First-principles data

We ran r²SCAN on the (110) surface of BaPdZnSb₂ [P4/nmm] (4.8 Å slab) and found that its vacuum work function is 3.5 eV.
When a neutral Zn vacancy (site 1 of 4) in Mg3Zn4S2Se5 [R3m] (42-atom cell, from the pure elements) is calculated with PET-OMat-S (machine-learned potential), the formation enthalpy is 3.1 eV.
We ran revTPSS on CeMo₂CSi₂ [P4/mmm] and found that its electronic DOS in a window of about ±0.4 eV centered on the Fermi energy is 1.177 states/eV per atom.
We ran optB88-vdW on the (100) surface of BaMn₂PAs [I4mm] (5.7 Å slab) and found that its electronic DOS in a window of about ±0.2 eV centered on the Fermi energy is 0.679 states/eV per atom, its spin polarization near the Fermi level is -26.79 % and its largest local magnetic moment (spin contribution) is 2.950 μ_B.
When the (110) surface of Fe2CoGe [F-43m] (6.0 Å film) is calculated with LDA, the net spin moment is 1.4 Bohr magnetons per atom.
We ran MACE-MPA-0 (machine-learned potential) on Mg₃Au₂In₄ [C2/m] (remark: doubtful: it relaxed to a cell whose proportions differ from the given one's by over 8%) and found that its compression modulus is 42 GPa.
When a film with its surfaces parallel to the (100) planes of CaCuP₂ (approximately 10 Å thick, indexed in the unit cell of the ordered structure) is calculated with PBEsol, the vacuum work function is 3.9 eV.
We ran optB88-vdW on half-Heusler MnPtSn [F4̄3m] and found that its theoretical energy gap is 0.0 eV.
We ran r²SCAN on Pd₆Sn₂P [P31m] and found that its lattice parameter a is 6.976 Å and its c is 3.433 Å.
When SnPbGe₄Si₁₀ [Amm2] is calculated with optB88-vdW, the hole effective mass (harmonic mean over directions) is 0.116 m_0, the median of the optical transition energies is 3.134 eV and the ΔE_mix vs. I4̄2m SnGe₂Si₅ and I4̄2m PbGe₂Si₅ is 0.604 meV per atom.
When the (100) surface of YPt₂Cu₂ [I4/mmm] (3.7 Å slab) is calculated with mTASK (remark: doubtful), the electronic DOS in a window of about ±0.2 eV centered on the Fermi energy is 0.471 states/eV per atom.
When a Sc_Te× center (site 2 of 3) in Sc₄SiTe₃ [P2/c] (32-atom cell, μi = μi(pure element)) is calculated with PET-OMAD-S (machine-learned potential), the formation enthalpy is 4.6 eV.
We ran HSE06 on a neutral Hf-on-Ir antisite in Hf2IrAl3 [R-3m] (24-atom cell, from the pure elements) (remark: doubtful: it includes the strain energy of another functional's geometry) and found that its formation enthalpy is 3.3 eV.
When Cs2CaICl3 [Immm] is calculated with HSE06, the calculated density is 3.046 g cm⁻³, the mean nearest-neighbor separation is 2.968 Å, the lattice parameter a is 5.463 Å, the b-axis lattice constant is 6.135 Å, the c is 17.54 Å and the mean shortest distance from I to any other atom is 3.067 Å.
When a V_Te× center (site 1 of 5) in Hg₃Zn₂Te₅ [Cm] (30-atom simulation cell) is calculated with PBEsol, the theoretical electronic gap between occupied and empty levels is 0.129 eV.
We ran HSEsol on the (110) surface of ZrTiPd₂ [P4/mmm] (8.7 Å slab) and found that its vacuum work function is 3.9 eV.